First-principles data

Cu$_2$NiPt (space group I4/mmm, tetragonal) by r²SCAN+rVV10 => V/N 12.1 Å³/atom
PtSrO$_3$ (space group Imma, orthorhombic), ε$_{biax}$ = +1% in the (100) plane by r2SCAN => V/N 12.7 Å³/atom
In$_2$AuBaGe (space group I4mm, tetragonal), using the BaAuAl$_2$Ge cell parameters by PBEsol => ρ × λ parallel to the c axis 42.13 10⁻¹⁶ Ω m²
SrGeP2 (space group I-42d) by PBEsol => E$_f$ -0.57 eV atom⁻¹
Al$_2$GaInN$_4$ (space group P$\bar{4}$2m, tetragonal), biaxially strained by +2.4% in the (110) plane, cell otherwise fixed by r2SCAN => strain energy 17.96 meV/atom, average in-plane stress (tensile positive) 9.910 GPa
Al$_2$Ag$_2$TeS$_3$ (space group C2, monoclinic) by MACE-MPA-0 (machine-learned potential) => lowest optical phonon frequency at Γ (imaginary shown as negative) 31.40 cm⁻¹
V$_2$Ba$_2$Se$_2$OF$_2$ (space group I4/mmm, tetragonal), under uniaxial strain of +1.5% in the [100] direction by PBEsol (remark: not the ground state; doubtful: two programs disagree under PBEsol) => net magnetization 0.00 μB per atom
hafnium oxide (space group P4$_2$/nmc, tetragonal), biaxially strained by -3.6% in the (001) plane, cell otherwise fixed by BEEF-vdW => strain energy 59.38 meV/atom, average in-plane stress (tensile positive) -24.60 GPa
RbTlTeSe4 (space group Cm), on the lattice of KTlTeSe4 by r2SCAN => lowest optical phonon frequency at Γ (imaginary shown as negative) 32.57 cm⁻¹
BaPb2F6 (space group Immm), at 5 GPa by HSE06 => computed direct band gap 6.271 eV
Hg$_2$CdMgS$_4$ (space group Cm, monoclinic) by MGGAC => conduction-band effective mass 0.17 m_e
PuCl3 (space group P63/m), +1.5% biaxial strain in the (0001) plane by PBEsol+SOC (remark: doubtful) => DOS within ~0.2 eV of E$_F$ 1.996 states/eV per atom
PbSnGe$_2$ (space group P$\bar{4}$m2, tetragonal) by PBEsol => elastic stiffness constant C$_{33}$ 67.63 GPa, elastic stiffness constant C$_{44}$ 30.44 GPa, ν$_H$ 0.285, polycrystalline longitudinal elastic wave velocity v$_l$ 3.448 km s⁻¹, polycrystalline transverse sound velocity 1.889 km s⁻¹, Debye temperature (elastic) 201.7 K
Be$_4$Li$_2$NaKP$_4$ (space group C2/m, monoclinic) by PBEsol => mean high-frequency relative permittivity 8.343, n$_{avg}$ (long-wavelength limit, mean over directions) 2.888
CaYIr4 (space group F-43m) by TM => E$_f$ -0.55 eV atom⁻¹
CoRu$_2$ (space group P6$_3$/mmc, hexagonal), using the Fe$_2$Co cell parameters by PBEsol => lowest optical phonon frequency at Γ (imaginary shown as negative) 149.1 cm⁻¹